Calculated properties

CF3I in Cmce, at 1 GPa by r²SCAN+rVV10 => electron effective mass 6.78 electron masses
BaPdS2 in #63, -3% biaxial strain in the (001) plane, other dimensions held by DFT-LDA => electron effective mass 0.53 electron masses
potassium cyanide (KCN) in #160, at 10 GPa by TM => volume 14.5 Å³ per atom
Hf2V3Rh in #166, +1% biaxial strain in the (0001) plane by HSE06 hybrid DFT => density of states within about 0.2 eV of the Fermi level 0.268 states/eV per atom, energy relative to the unstrained cell 2.614 meV/atom, mean in-plane stress, positive in tension 2.643 GPa
NaFeAlH6 in #149, +1.5% biaxial strain in the (0001) plane by TASK (remark: doubtful) => hole mass (harmonic mean over directions) 7.045 m_e
BaVI4 in #10, spins up-up-down by HSE06+D3(BJ) => magnetic moment 0.17 μB per atom
VHg in P21/m by WC (remark: doubtful) => density of states within about 0.2 eV of the Fermi level 1.028 states/eV per atom
digadolinium carbide (Gd2C) in #166 by CHGNet 0.3.0 (machine-learned potential) => bulk modulus 32 GPa